ErCuSb2 [P4/nmm]
functional: r²SCAN
formation energy per atom: -0.7 eV per atom